Compound	System	Method	Si–O(leaving group) distance [angstrom]	Magnitude of the imaginary wavenumber [cm-1]	Si-O distance (forming bond) [angstrom]	Angle between the forming bond and the leaving-group bond [degrees]
the first transition state in the aqueous cleavage of the Si-O bond of Si(OH)3-OSiH3 (a cluster model of SiO2) by water (helped by H3PO4)	3 further explicit waters, etchant at 1 mol/L, associative path; at this point: Si-O forms	B3LYP-D4/C-PCM	1.683	110	2.232	178